DFT results

HSE06 with spin–orbit coupling predicts that the In0.375Ga0.625As0.5625P0.4375/AlAs heterojunction, strained to GaAs (001) has an E_c(second layer) - E_c(first layer) of 0.191 eV, an E_v(first layer) - E_v(second layer) of 0.459 eV, a calculated band gap of the first layer of 1.321 eV and a calculated band gap of the second layer of 1.971 eV.
a dielectric-dependent hybrid with spin–orbit coupling predicts that the β-Ga1.75In0.25O3/β-AlGa0.5In0.5O3 heterojunction, strained to β-Ga1.75In0.25O3 (001) has an E_c(second layer) - E_c(first layer) of 0.307 eV, a calculated band gap of the first layer of 4.739 eV and a calculated band gap of the second layer of 5.103 eV.
HSE06 with spin–orbit coupling predicts that the AlSb/In0.125Al0.875As0.375Sb0.625 heterojunction, strained to GaSb (001) has an E_c(second layer) - E_c(first layer) of -0.165 eV, an E_v(first layer) - E_v(second layer) of 0.104 eV, a calculated band gap of the first layer of 1.456 eV and a calculated band gap of the second layer of 1.395 eV.
HSE06 with spin–orbit coupling predicts that ZnSe/Hg0.0625Zn0.9375S0.6875Te0.3125 on GaAs(001) has an E_c(second layer) - E_c(first layer) of -0.028 eV, an E_v(first layer) - E_v(second layer) of -0.371 eV, a calculated band gap of the first layer of 2.318 eV and a calculated band gap of the second layer of 1.919 eV.
HSE06 with spin–orbit coupling predicts that the Ga0.25Al0.75P/GaP0.8125As0.1875 heterojunction, strained to GaP0.8125As0.1875 (001) has an E_c(second layer) - E_c(first layer) of 0.479 eV, an E_v(first layer) - E_v(second layer) of -0.566 eV, a calculated band gap of the first layer of 2.207 eV and a calculated band gap of the second layer of 2.120 eV.
HSE06 with spin–orbit coupling gives the Ga0.1875Al0.8125As/Ga0.5625Al0.4375As heterojunction, strained to GaAs (001) an E_c(second layer) - E_c(first layer) of 0.170 eV, an E_v(first layer) - E_v(second layer) of -0.222 eV, a calculated band gap of the first layer of 1.967 eV and a calculated band gap of the second layer of 1.916 eV.
HSE06 with spin–orbit coupling predicts that the Ga0.1875Al0.8125As/Al0.6875In0.3125P heterojunction, strained to Ga0.1875Al0.8125As (001) has an E_c(second layer) - E_c(first layer) of -0.243 eV, an E_v(first layer) - E_v(second layer) of 0.324 eV, a calculated band gap of the first layer of 1.983 eV and a calculated band gap of the second layer of 2.064 eV.
a dielectric-dependent hybrid with spin–orbit coupling gives SrHfO3/BiInO3 on BiInO3(001) (remark: this method failed a lab check: barrier for electrons) an E_c(second layer) - E_c(first layer) of -1.879 eV.